First-principles data

| crystal | symmetry | theory | remark | electron-phonon resistivity at 300 K [μΩ·cm] |
|---|---|---|---|---|
| HfZr2O | Cmmm | r²SCAN | - | 24 |
| AgCuAl₂ | Cm | GGA-PBEsol | - | 8 |
| VWCN | P3m1 | r²SCAN | doubtful | 25 |
| WMoIrPt | Pmmm | r²SCAN | - | 14 |
| BaCd₅ | P6/mmm | GGA-PBEsol | - | 23 |
| YAg2Al | Fm-3m | r²SCAN | - | 27 |
| HfNbVN₃ | Cm | r²SCAN | - | 53 |
| LaAlGe₂ | P-3m1 | GGA-PBEsol | - | 70 |
| AgAl₅ | C2/m | r²SCAN | - | 6 |
| TaTiVN3 | P3 | GGA-PBEsol | - | 28 |
| A15 Nb₃Te | - | r²SCAN | - | 35 |
| Nb₃Ru | Pm-3n | GGA-PBEsol | - | 29 |